formula; space group; functional; result
rhombohedral cesium actinium iridium oxide (Cs2Ac2IrO7); R-3c, rhombohedral; r2SCAN; "shortest Ir–O distance 1.94 Å; shortest Ac–O distance 2.43 Å; shortest Cs–O distance 2.95 Å"
trigonal Pu3Br7Cl; P3m1, trigonal; r2SCAN+rVV10; "average net Bader charge per Pu atom 1.81 e; average net Bader charge per Br atom -0.67 e; average net Bader charge per Cl atom -0.73 e"
trigonal potassium sodium neptunium chloride (KNaNpCl6); P-31c, trigonal; r2SCAN+rVV10; "formation energy relative to the convex hull 8 meV per atom; atomization energy per atom 3.89 eV/atom; volumetric mass density 3.10 g cm⁻³; formation energy with SOC -2.239 eV/atom"
triclinic bismuth mercury fluoride (Bi2HgF12); P-1, triclinic; r2SCAN+rVV10; "formation energy relative to the convex hull 0.0 meV per atom; atomization energy per atom 3.04 eV/atom; volumetric mass density 6.46 g cm⁻³; formation energy with SOC -1.871 eV/atom"